Compound; Case; Functional; Remark; Result
5-layer stack of WS2 in AbA CaC BcB CaC AcA stacking; sites labeled bottom to top, uppercase for anions and lowercase for cations; HSE06-D3(BJ) on r²SCAN+rVV10 geometries; not checked against measurements; "electrostatic potential step (vacuum above minus below) 48.5 mV; out-of-plane 2D polarization (positive upward) 0.429 pC/m"
bilayer of WSSe (Se-W-S from the bottom) on MoSSe (Se-Mo-S from the bottom) in AbA CaC stacking; site letters run upward, cations lowercase and anions uppercase, layers constrained to equal in-plane lattice constants; HSE06-D3(BJ) on r²SCAN+rVV10 geometries; not checked against measurements; electrostatic potential step (vacuum above minus below) -1388.7 mV